HSE run on ordered GaP0.25As0.5Sb0.25 (P-42m) finished: mean electron mass = 0.08 electron masses
GGA-PBEsol run on MgCdHgS3 (Cm) finished: mean electron mass = 0.14 electron masses
rMGGAC run on RbKS (P4/nmm) finished: mean electron mass = 0.36 electron masses
r²SCAN+D4 run on ordered Rb0.25K0.75CuO (Imm2) finished: mean electron mass = 1.05 electron masses
GGA-PBEsol run on Cs2SnCd2Te4 (C2/m) (remark: doubtful) finished: mean electron mass = 0.33 electron masses
r²SCAN run on ordered Ba0.5Sr0.5La2CdO5 (I422) (remark: doubtful) finished: mean electron mass = 1.00 electron masses
GGA-PBEsol run on ordered Lu2Si0.5Ge1.5O7 (R-3m) finished: mean electron mass = 0.34 electron masses
HSE run on BaSrAuAs (F-43m) finished: mean electron mass = 0.15 electron masses
r²SCAN run on Y3Sc2GaN6 (P4/mmm) finished: mean electron mass = 0.26 electron masses
r²SCAN run on ordered Si0.75Ge0.25SSe (P1) finished: mean electron mass = 1.00 electron masses
DFT-LDA run on KLiMgS2 (I-4m2) finished: mean electron mass = 0.29 electron masses
HSE run on NaLiSe (F-43m) finished: mean electron mass = 0.27 electron masses
DFT-LDA run on BaSnWO6 (P312) finished: mean electron mass = 0.64 electron masses
HISS run on Na3LuBrCl5 (P1) finished: mean electron mass = 0.41 electron masses
optB88-vdW run on BaCuBiTe3 (P21/m) finished: mean electron mass = 0.22 electron masses
rVV10 run on MgTlI3 (P21/m) finished: mean electron mass = 0.45 electron masses
BLYP run on ZnCd3Al4As4O4 (P1) finished: mean electron mass = 0.11 electron masses
HSE run on ordered KAl0.5Ga0.5Te2 (I-42m) finished: mean electron mass = 0.33 electron masses
r²SCAN run on YSbO3 (R3m) finished: mean electron mass = 0.68 electron masses
r²SCAN run on Li2ZnSc2Se4S (Cm) finished: mean electron mass = 2.37 electron masses
r²SCAN run on InGa2B2P5 (R3m) (remark: doubtful) finished: mean electron mass = 0.32 electron masses
r²SCAN run on BaPdO3 (P63mc) finished: mean electron mass = 1.46 electron masses
DFT-LDA run on ordered Ga0.5Al0.5P0.5Sb0.5 (P2221) finished: mean electron mass = 0.11 electron masses
GGA-PBEsol run on KRhSe2 (P-3m1) finished: mean electron mass = 0.33 electron masses
MGGAC run on sodium metaborate (NaBO2) (Cc) finished: mean electron mass = 0.61 electron masses
DFT-LDA run on Cd5BeS4Se2 (Pmm2) finished: mean electron mass = 0.12 electron masses
WC run on Pb4S3Se (Pmmm) (remark: doubtful: the gap is so narrow that the bands may be inverted) finished: mean electron mass = 0.14 electron masses
DFT-LDA run on ordered Si0.5Ge0.5Se2O6 (P-1) (remark: doubtful) finished: mean electron mass = 1.63 electron masses
optPBE-vdW run on ordered CoPSe0.5S0.5 (P21) (remark: doubtful) finished: mean electron mass = 5.03 electron masses
r²SCAN run on TlCdInI3Br3 (P1) finished: mean electron mass = 0.78 electron masses
rVV10 run on HfSn2SSe5 (P3m1) finished: mean electron mass = 0.40 electron masses
DFT-LDA run on AgTlS (P4/nmm) (remark: doubtful: the gap is so narrow that the bands may be inverted) finished: mean electron mass = 0.12 electron masses